| compound | symmetry | case | theory | C off-centering distance d_off [Å] |
|---|---|---|---|---|
| monoclinic ZrO2 | P21/c | C on O's site, threefold O site, charge -2 | DFT (r2SCAN) | 0.25 |